At the rev-vdW-DF2 level, LiScNiSi in F-43m shows a direction-averaged hole mass m$_{h}$ (harmonic mean) of 0.417 m0.

According to DFT-PBEsol, Ga$_{2}$CdZn$_{3}$P$_{2}$N$_{8}$ in No. 1 has a direction-averaged hole mass m$_{h}$ (harmonic mean) of 1.046 m0, a modulus of rigidity (Hill average) of 92.63 GPa, a Young's modulus E in the Hill approximation of 238.1 GPa, a ν$_{VRH}$ of 0.285 and a longitudinal sound velocity v$_{l}$ (polycrystalline) of 7.240 km/s.

According to PBEsol+D3(BJ), ordered InP$_{0.4}$As$_{0.6}$ in No. 119 (remark: doubtful: the gap is so narrow that the bands may be inverted) has a direction-averaged hole mass m$_{h}$ (harmonic mean) of 0.049 m0.

At the DFT-PBEsol level, Na2AlF5 in P4/mmm (remark: doubtful) shows a direction-averaged hole mass m$_{h}$ (harmonic mean) of 3.179 m0.